- CdHg5Te6 (space group P3m1, #156), [0001] axis strained uniaxially by +0.8%: DFT (r2SCAN) minimum optical phonon frequency ω_min at the Γ point (imaginary modes negative) 14.74 cm^-1